Computed values

LAK on r²SCAN geometries run on 3C-SiC (F-43m) with Al on 1.56% of the C sites (7.6×10²⁰ cm⁻³), periodic array of neutral dopants, at the undoped r2SCAN lattice, no spin-orbit coupling (remark: not checked against measurements) finished: proportion of the CBM wavefunction residing on Al = 1.4 %, minority-spin CBM minus majority-spin CBM = 0.011 eV